SrFe2ZrO6 (strontium iron zirconium oxide) (R32, no. 155) | DFT (r2SCAN) | DOS within ~0.2 eV of EF: 0.385 states/eV per atom | spin polarization ratio near the Fermi energy: -26.65 % | highest spin magnetic moment among all atomic sites: 3.860 μB
MgGe2TiTe5 (P3m1, no. 156) | rev-vdW-DF2 | DOS within ~0.2 eV of EF: 0.411 states/eV per atom | spin polarization ratio near the Fermi energy: 31.83 % | highest spin magnetic moment among all atomic sites: 0.245 μB
Ba2Ir2N3F3 (Fmm2, no. 42) | DFT-PBE | DOS within ~0.2 eV of EF: 0.389 states/eV per atom
Ti-Cu compound TiCu (R-3m, no. 166) | DFT-PBE | DOS within ~0.2 eV of EF: 1.229 states/eV per atom
Mn-Fe-Co-Ni compound MnFeCo4Ni2 (P3m1, no. 156), +2% biaxial strain in the (0001) plane | DFT (LDA) | DOS within ~0.2 eV of EF: 1.270 states/eV per atom | spin polarization ratio near the Fermi energy: -23.68 % | highest spin magnetic moment among all atomic sites: 2.133 μB
Ag-Cu-Sn compound Ag2CuSn (Pm, no. 6), +3.6% uniaxial strain along [010], other dimensions held | DFT-PBE | DOS within ~0.2 eV of EF: 0.297 states/eV per atom | uniaxial stress σ (positive in tension): 3.481 GPa
Rb5Au3 (P3m1) | RPBE | DOS within ~0.2 eV of EF: 0.380 states/eV per atom
Nb2S3Se, two-dimensional crystal | GFN1-xTB (tight binding) | DOS within ~0.2 eV of EF: 1.344 states/eV per atom